Calculated properties

PBEsol on r2SCAN+rVV10 geometries predicts that La-substituted rutile TiO2 with interstitial hydrogen (16-f.u. supercell, 1 La_Ti, 1 H_i) (lowest arrangement found, stress-free, space group P1, the ideal rutile cell's axes a ≤ b) (remark: this method missed its lab check; the rutile cell is partly reconstructed; the rutile cell can't hold a distortion that may lower it) has an ε∞,aa of 6.82, an ε^∞_bb of 6.81 and an ε∞ along c of 7.93.
DFT (LDA) predicts that anatase TiO2:Si (1 Si_Ti per 8 f.u.) ((101) film at +2% biaxial strain, space group Cm, the ideal anatase cell's axes) (remark: the same calculation in PBEsol on the r2SCAN+rVV10 structure missed its lab check) has an ε∞,aa of 6.51, an ε^∞_bb of 6.31 and an ε∞ along c of 6.06.
DFT (PBEsol) gives LaAlO3 (perovskite) (stress-free, space group Imma, pseudocubic axes a ≤ b ≤ c) (remark: the same calculation in PBEsol on the r2SCAN+rVV10 structure missed its lab check) an ε∞,aa of 4.72, an ε^∞_bb of 4.79 and an ε∞ along c of 4.79.
DFT (LDA) predicts that BaTiO3 (perovskite) ((111) film at +2% biaxial strain, space group Cm, pseudocubic axes a ≤ b ≤ c) (remark: the same calculation in PBEsol on the r2SCAN+rVV10 structure missed its lab check) has an ε∞,aa of 5.92, an ε^∞_bb of 5.93 and an ε∞ along c of 5.94.
DFT (PBEsol) gives SrTiO3 (perovskite) ((111) film at +3% biaxial strain, space group Cc, pseudocubic axes a ≤ b ≤ c) (remark: the same calculation in PBEsol on the r2SCAN+rVV10 structure missed its lab check) an ε∞,aa of 5.63, an ε^∞_bb of 5.76 and an ε∞ along c of 5.78.
DFT (LDA) predicts that a perovskite cell of 8 SrHfO3 units with co-substitution of 1 Hf by Al and 1 O by F (lowest arrangement found, stress-free, space group P1, pseudocubic axes a ≤ b ≤ c) (remark: the same calculation in PBEsol on the r2SCAN+rVV10 structure missed its lab check) has an ε∞,aa of 4.32, an ε^∞_bb of 4.33 and an ε∞ along c of 4.28.
DFT (LDA) gives TiO2 in the rutile structure ((111) film at +0.5% biaxial strain, space group C2/m, the ideal rutile cell's axes a ≤ b) (remark: the same calculation in PBEsol on the r2SCAN+rVV10 structure missed its lab check) an ε∞,aa of 7.41, an ε^∞_bb of 7.41 and an ε∞ along c of 8.91.
DFT (PBEsol) gives Zr-substituted perovskite SrTiO3 (1 Zr on Ti sites per 4 formula units) ((001) film at -2% biaxial strain, space group P4, pseudocubic axes a ≤ b) (remark: the same calculation in PBEsol on the r2SCAN+rVV10 structure missed its lab check; for one orientation of the dopants) an ε∞,aa of 5.74, an ε^∞_bb of 5.74 and an ε∞ along c of 5.42.
PBEsol on r2SCAN+rVV10 geometries predicts that Ruddlesden-Popper Sr2TiO4 ((001) film clamped to the lattice of SrVO3, space group I4/mmm, the ideal Ruddlesden-Popper cell's axes a ≤ b) (remark: this method missed its lab check) has an ε∞,aa of 5.19, an ε^∞_bb of 5.19 and an ε∞ along c of 4.79.
PBEsol on r2SCAN+rVV10 geometries gives anatase-phase TiO2 with 1 Ca substituted for Ti and 2 H inserted interstitially in a cell of 16 formula units (lowest arrangement found, stress-free, space group C2, the ideal anatase cell's axes a ≤ b) (remark: this method missed its lab check) an ε∞,aa of 6.31, an ε^∞_bb of 6.31 and an ε∞ along c of 5.88.
r2SCAN+rVV10 predicts that rutile-type TiO2 with 2 substitutional Y on the Ti sublattice and 1 vacancy on the O sublattice per 8-formula-unit cell (lowest arrangement found, (110) film clamped to the lattice of RuO2, space group Cm, the ideal rutile cell's axes a ≤ b) (remark: not checked against measurements; the rutile cell is partly reconstructed; for one orientation of the dopants; from finite fields, so perhaps 2-3% low) has an ε∞,aa of 4.71, an ε^∞_bb of 4.99 and an ε∞ along c of 5.36.
DFT (LDA) predicts that a TiO2/ZrO2 superlattice (rutile phase, (100) stacking) (5 and 1 cation planes in turn, stress-free, space group P2, the ideal rutile cell's axes) (remark: the same calculation in PBEsol on the r2SCAN+rVV10 structure missed its lab check; the rutile cell can't hold a distortion that may lower it; its symmetry isn't settled) has an ε∞,aa of 7.03, an ε^∞_bb of 7.09 and an ε∞ along c of 8.23.
DFT (PBEsol) predicts that an anatase TiO2 supercell of 8 formula units with 1 Bi and 1 Ta substituting for Ti (lowest arrangement found, stress-free, space group P1, the ideal anatase cell's axes a ≤ b) (remark: the same calculation in PBEsol on the r2SCAN+rVV10 structure missed its lab check) has an ε∞,aa of 6.47, an ε^∞_bb of 6.33 and an ε∞ along c of 5.98.
DFT (PBEsol) gives rutile TiO2 with 1 Al for Ti and 1 Ta for Ti in 8 formula units (lowest arrangement found, (110) film clamped to the lattice of IrO2, space group Cm, the ideal rutile cell's axes a ≤ b) (remark: the same calculation in PBEsol on the r2SCAN+rVV10 structure missed its lab check; for one orientation of the dopants) an ε∞,aa of 6.54, an ε^∞_bb of 6.54 and an ε∞ along c of 7.06.
DFT (LDA) predicts that rutile-type TiO2 with 2 substitutional Y on the Ti sublattice and 1 vacancy on the O sublattice per 16-formula-unit cell (lowest arrangement found, stress-free, space group P1, the ideal rutile cell's axes a ≤ b) (remark: the same calculation in PBEsol on the r2SCAN+rVV10 structure missed its lab check; the rutile cell is partly reconstructed; the rutile cell can't hold a distortion that may lower it) has an ε∞,aa of 6.37, an ε^∞_bb of 6.29 and an ε∞ along c of 7.24.
DFT (PBEsol) predicts that TiO2 in the anatase structure ((001) film clamped to the lattice of LaNiO3, space group I41/amd, the ideal anatase cell's axes a ≤ b) (remark: the same calculation in PBEsol on the r2SCAN+rVV10 structure missed its lab check) has an ε∞,aa of 6.88, an ε^∞_bb of 6.88 and an ε∞ along c of 6.33.
PBEsol on r2SCAN+rVV10 geometries gives an anatase-based superlattice with TiO2 and GeO2 layers parallel to the (001) plane (3 and 1 cation planes in turn, stress-free, space group P-4m2, the ideal anatase cell's axes a ≤ b) (remark: this method missed its lab check) an ε∞,aa of 6.09, an ε^∞_bb of 6.09 and an ε∞ along c of 5.79.
DFT (PBEsol) gives a rutile cell of 8 TiO2 formula units in which hafnium replaces 1 of the titanium atoms ((110) film at -2% biaxial strain, space group C2/m, the ideal rutile cell's axes a ≤ b) (remark: the same calculation in PBEsol on the r2SCAN+rVV10 structure missed its lab check; for one orientation of the dopants) an ε∞,aa of 6.72, an ε^∞_bb of 6.72 and an ε∞ along c of 8.00.
DFT (PBEsol) predicts that rutile-type TiO2 with 2 substitutional Al on the Ti sublattice and 1 vacancy on the O sublattice per 8-formula-unit cell (lowest arrangement found, (110) film clamped to the lattice of MoO2, space group P1, the ideal rutile cell's axes a ≤ b) (remark: the same calculation in PBEsol on the r2SCAN+rVV10 structure missed its lab check) has an ε∞,aa of 5.22, an ε^∞_bb of 5.20 and an ε∞ along c of 6.40.
PBEsol on r2SCAN+rVV10 geometries gives rutile-type TiO2 with 2 substitutional Al on the Ti sublattice and 1 vacancy on the O sublattice per 8-formula-unit cell (lowest arrangement found, (110) film at -2% biaxial strain, space group Cm, the ideal rutile cell's axes a ≤ b) (remark: this method missed its lab check) an ε∞,aa of 5.41, an ε^∞_bb of 5.41 and an ε∞ along c of 6.32.
DFT (LDA) predicts that a rutile TiO2 supercell of 12 formula units containing 1 titanium vacancy and 4 Ta substituting for Ti (lowest arrangement found, stress-free, space group Pmmm, the ideal rutile cell's axes a ≤ b) (remark: the same calculation in PBEsol on the r2SCAN+rVV10 structure missed its lab check; the rutile cell can't hold a distortion that may lower it) has an ε∞,aa of 6.55, an ε^∞_bb of 6.55 and an ε∞ along c of 6.96.
DFT (LDA) predicts that anatase TiO2:Zr (1 Zr_Ti per 8 f.u.) ((101) film at -2% biaxial strain, space group Cm, the ideal anatase cell's axes) (remark: the same calculation in PBEsol on the r2SCAN+rVV10 structure missed its lab check) has an ε∞,aa of 6.35, an ε^∞_bb of 6.69 and an ε∞ along c of 5.89.
DFT (LDA) gives TiO2:In,Ta (rutile, 1 In_Ti + 1 Ta_Ti in 8 f.u.) (lowest arrangement found, stress-free, space group Cm, the ideal rutile cell's axes a ≤ b) (remark: the same calculation in PBEsol on the r2SCAN+rVV10 structure missed its lab check; functionals give different space groups) an ε∞,aa of 6.63, an ε^∞_bb of 6.63 and an ε∞ along c of 7.64.
DFT (PBEsol) predicts that perovskite BaSnO3 (stress-free, space group I4/mcm, pseudocubic axes a ≤ b ≤ c) (remark: the same calculation in PBEsol on the r2SCAN+rVV10 structure missed its lab check; its symmetry isn't settled; the gap is narrow, which makes responses unsure) has an ε∞,aa of 4.99, an ε^∞_bb of 4.99 and an ε∞ along c of 4.98.